Computed values

Task: estimate the r2SCAN+rVV10 result for BaIn3NbMo11S12 (No. 6).
Answer: density ρ 5.88 g cm⁻³, decomposition energy ΔE_d (compound minus competing phases) 80 meV per atom and E_coh 5.04 eV per atom

Task: estimate the r²SCAN result for K2BiPaO6 (No. 216).
Answer: density ρ 6.57 g cm⁻³, decomposition energy ΔE_d (compound minus competing phases) 17 meV per atom and E_coh 5.05 eV per atom

Q: What does r²SCAN give for Mo3Sb (Pm-3n)?
A: The density ρ is 10.31 g cm⁻³, the decomposition energy ΔE_d (compound minus competing phases) is 107 meV per atom, the E_coh is 4.74 eV per atom and the DOS at E_F is 0.58 per eV per atom.

Q: What does r²SCAN give for KEuCo4P4 (No. 65)?
A: The density ρ is 5.58 g cm⁻³, the decomposition energy ΔE_d (compound minus competing phases) is 34 meV per atom, the E_coh is 4.26 eV per atom and the DOS at E_F is 0.53 per eV per atom.